DFT results

PBEsol gives Ga<sub>2</sub>InN<sub>4</sub>Y (No. 10) a volume of 11 Å^3/atom.

PET-OMat-S (machine-learned potential) gives Co<sub>2</sub>Pd (No. 164) a volume of 13 Å^3/atom.

LDA gives ordered W<sub>0.75</sub>Mo<sub>0.25</sub>O<sub>3</sub> (No. 123) ((110)-plane biaxial strain: +1%) an out-of-plane strain ε<sub>⊥</sub> for the (110) orientation of -0.790 %.

PBE predicts that HfSi3C2Ge2 (P3m1) (at 6 GPa) has a volume of 15 Å^3/atom.

PBEsol gives Ge<sub>4</sub>Si<sub>3</sub>Ta (No. 115) a volume of 22 Å^3/atom.

PBE predicts that Li<sub>2</sub>NbO<sub>6</sub>Ta (No. 148) (+1.6% uniaxial strain parallel to [0001]) has a calculated min. direct gap of 3.162 eV.

MACE-MPA-0+D3(BJ) (machine-learned potential) gives InAlSb2 (P-4m2) a heat of formation of -0.1 eV per atom.

PBE+D3(BJ) predicts that K<sub>2</sub>Te<sub>3</sub> (No. 62) ((001)-plane biaxial strain: +2.25%) has an energy relative to the unstrained structure of 3.359 meV atom⁻¹ and an average in-plane stress (tensile positive) of 0.659 GPa.